DFT results

| Crystal | Case | Method | Distance between the iridium and oxygen atoms [angstrom] | Distance between the iridium and bromine atoms [angstrom] | Angle Br-Ir-O [degrees] |
|---|---|---|---|---|---|
| gaseous IrOBr | name: bromooxoiridium | ωB97X-D3(BJ) | 1.655 | 2.291 | 152 |